Task: estimate the transition-state theory on rev-vdW-DF2//r2SCAN+rVV10 result for the reaction Et* → CH2=CH2* + H* (ligand's decomposition on a metal; following C2H6 → Et* + H) on Ru(0001) clean surface (cell cross-section 1.01 nm² parallel to the surface).
Answer: log10 of the rate constant of crossing the barrier in s⁻¹ (100 °C) 11.3, log10 of the rate constant of crossing the barrier in s⁻¹ (200 °C) 11.6, log10 of the rate constant of crossing the barrier in s⁻¹ (300 °C) 11.8 and log10 of the rate constant of crossing the barrier in s⁻¹ (400 °C) 12.0

Q: What does HSE06 (partly with r2SCAN force constants) + T-matrix and Boltzmann transport give for F_N in wurtzite InN in P63mc, No. 186 (q = +2, w/o free-carrier scattering, directional avg.) (remark: the same calculation in r2SCAN missed its lab check on dopants that give free carriers; the defect's scattering is probably a little low)?
A: The threshold defect concentration (lowering the lattice thermal conductivity at 300 K by 10%) is 4.3e+18 cm⁻³ and the threshold defect concentration (lowering the lattice thermal conductivity at 300 K by 50%) is 6.6e+19 cm⁻³.